| formula | space group | functional | formation energy from the elements [eV atom⁻¹] |
|---|---|---|---|
| rhombohedral Na2MnSnCl6 | #146 | r²SCAN+U+rVV10 | -1.63 |
| MgRh2Zn2 | C2/m | DFT-r2SCAN | -0.37 |